Task: estimate the r2SCAN result for CaPt3As (#107).
Answer: α²F-weighted log-average phonon energy from r2SCAN 11.9 meV, London penetration depth λ_L in the clean limit 64 nm, ξ_0 (clean limit, r2SCAN) 496 nm and r2SCAN product λ⟨ω²⟩ of EPC constant and mean square phonon frequency 113 meV²